Computed values

| crystal | space group | theory | result |
|---|---|---|---|
| TiNi9Zn2 | P4/mmm | DFT (r2SCAN) | Ti-3d N(E_F) per eV per Ti atom 0.35; Ni-3d N(E_F) per eV per Ni atom 0.62; Zn-3d N(E_F) per eV per Zn atom 0.018 |
| K2Ce2VS6 | C2/m, No. 12 | r2SCAN+rVV10 | VBM-referenced center of mass of the occupied V 3d partial DOS -1.24 eV; S 3p PDOS per atom integrated over occupied states 4.7; VBM-referenced center of mass of the occupied S 3p partial DOS -2.55 eV |
| PbCrF5 | C2/c, No. 15 | r2SCAN+U | m* of holes at 2° from the normal to (100) 3.0 m_e; hole effective mass along b 11 m_e; valence-band hole effective mass at an angle of 2° to c 35 m_e |
| Sc5As4S | I4/m, No. 87 | DFT (r2SCAN) | magnitude of e²qQ/h at the S site 0.254 MHz; highest S NQR frequency 0.127 MHz |
| Cu2Sn | Fd-3m, No. 227 | DFT (r2SCAN) | enthalpy of formation 0.11 eV atom⁻¹ |
| KPb2IO6 | P2_1/c, No. 14 | DFT (r2SCAN) | E(VB) − E(VB−1) 0.00 eV |
| Sr(NH2)2 | P2_1/c, No. 14 | DFT (r2SCAN) | hole effective mass along b 1.0 m_e; [101] hole mass 1.1 m_e; [10−1] hole mass 5.8 m_e |
| La2YZn2Ga2 | R-3m, No. 166 | DFT (r2SCAN) | d_NN(Zn–Ga) 2.53 Å; shortest La–La distance 3.12 Å; d_NN(Y–Zn) 3.14 Å |